| formula | case | method | remark | result |
|---|---|---|---|---|
| gas-phase reaction Y(OMe)3 + H2O → Y(OH)(OMe)2 + MeOH | - | CCSD(T)//PBE0-D3(BJ) | not checked against measurements; the saddle lies below the separated products; the reactants first form a complex; the barrier from the reactants' complex may be much higher | one-step enthalpic barrier at 298 K, measured from the isolated reactants -77.4 kJ mol⁻¹ |
| gas-phase reaction SiCl3OCH3 → SiHCl3 + HCHO | - | r2SCAN-D4//PBE0-D3(BJ) | the same calculation in ωB97M-V missed its lab check on main-group barriers | single-step activation enthalpy at 298 K 324.0 kJ mol⁻¹ |
| gas-phase reaction GeH3Br → GeH2 + HBr | - | ωB97M(2)//ωB97M-V | not checked against measurements; the saddle lies below the separated products | single-step enthalpy barrier at 298 K 223.7 kJ mol⁻¹ |
| the gas-phase protolysis AlF3 + HI → AlF2I + HF | - | CCSD(T)//ωB97X-D3(BJ) | the same calculation in ωB97M-V missed its lab check on activation energies; the saddle lies below the separated products; its basis overbinds saddles with such heavy atoms, so the barrier is probably too low | enthalpy of activation at 298 K (singlet pathway, from separated reactants) -0.2 kJ mol⁻¹ |
| the gas-phase addition VOCl3 + SiH4 → VH(SiH3O)Cl3 | - | ωB97M-V//ωB97X-D3(BJ) | not checked against measurements | enthalpy of activation at 298 K (singlet pathway, from separated reactants) 105.9 kJ mol⁻¹ |
| gas-phase reaction TiCl3(NEtMe) → TiHCl3 + MeN=CHMe | - | CCSD(T)//PBE0-D3(BJ) | not checked against measurements; the saddle lies below the separated products | single-step enthalpy barrier at 298 K 205.4 kJ mol⁻¹ |
| gas-phase reaction Si5H12 + H2O → Si(SiH3)3(OH) + SiH4 | - | r2SCAN-D4//PBE0-D3(BJ) | not checked against measurements; the barrier from the reactants' complex may be much higher | one-step enthalpic barrier at 298 K, measured from the isolated reactants 164.5 kJ mol⁻¹ |
| gas-phase reaction MoCp(allyl)(CO)2 + NH3 → MoCp(NH2)(CO)2 + propene | - | ωB97M-V//PBE0-D3(BJ) | not checked against measurements; the barrier from the reactants' complex may be much higher | one-step enthalpic barrier at 298 K, measured from the isolated reactants 128.2 kJ mol⁻¹; one-step free-energy barrier at T = 298 K and p = 1 bar, measured from the isolated reactants 172 kJ mol⁻¹; one-step free-energy barrier at T = 500 K and p = 1 bar, measured from the isolated reactants 202 kJ mol⁻¹; one-step free-energy barrier at T = 700 K and p = 1 bar, measured from the isolated reactants 233 kJ mol⁻¹ |
| gas-phase reaction Si(NHMe)(OMe)3 → SiH(OMe)3 + HN=CH2 | - | CCSD(T)//PBE0-D3(BJ) | not checked against measurements | single-step enthalpy barrier at 298 K 331.7 kJ mol⁻¹ |
| vapor-phase conversion of Pt(CH3)2 and N2O to PtO(CH3)2 and N2 via oxygen transfer | - | CCSD(T)//ωB97X-D3(BJ) | the same calculation in ωB97M-V missed its lab check on activation energies; its basis overbinds saddles with such heavy atoms, so the barrier is probably too low | enthalpy of activation at 298 K (singlet pathway, from separated reactants) 88.1 kJ mol⁻¹ |
| gas-phase oxidative addition MoCp2 + CH3OH → MoH(CH3O)Cp2 | - | ωB97M-V//ωB97X-D3(BJ) | this method missed its lab check on activation energies | enthalpy of activation at 298 K (singlet pathway, from separated reactants) 55.0 kJ mol⁻¹ |
| the gas-phase reaction Li(OMe) → LiH + HCHO | - | ωB97M(2)//PBE0-D3(BJ) | not checked against measurements; the saddle lies below the separated products | single-step enthalpy barrier at 298 K 164.7 kJ mol⁻¹ |
| SiBr4 + CH3 → SiBr3 + CH3Br (abstraction, gas phase) | - | CCSD(T)//ωB97X-D3(BJ) | the same calculation in ωB97M-V missed its lab check on activation energies; its basis overbinds saddles with such heavy atoms, so the barrier is probably too low | activation enthalpy at 298 K relative to the separated reactants on the doublet surface 88.1 kJ mol⁻¹ |
| gas-phase reaction Si(CH3)3(NHSi(CH3)3) + Si(NH2)4 → Si(CH3)3(NHSi(NH2)3) + Si(CH3)3(NH2) | second reactant: a molecular model of an amino group; surface modeled: silicon nitride | PW6B95-D3(BJ)//ωB97X-D3(BJ) | not checked against measurements | enthalpy of activation at 298 K (singlet pathway, from separated reactants) 158.1 kJ mol⁻¹ |
| gas-phase reaction SeF2 + H2O → SeF(OH) + HF | - | PBE0-D3(BJ) | not checked against measurements; the barrier from the reactants' complex may be much higher | one-step enthalpic barrier at 298 K, measured from the isolated reactants 95.9 kJ mol⁻¹; activation entropy ΔS‡ at 298 K and 1 bar, elementary step, referenced to the isolated reactants -147 J/(mol K) |
| the gas-phase reaction SiHMe(OEt)2 → SiMe(OEt) + EtOH | - | r2SCAN-D4//PBE0-D3(BJ) | not checked against measurements | single-step enthalpy barrier at 298 K 308.6 kJ mol⁻¹ |